Q: What does DFT-r2SCAN give for S at the Cu Σ3 (111)[1-10] symmetric tilt GB (fcc) (one solute atom per 0.66 nm²) (remark: not checked against measurements)?
A: The surface segregation energy from a substitutional site in bulk Cu, solute at its most stable site on either fracture surface (negative if bound) is -2.22 eV.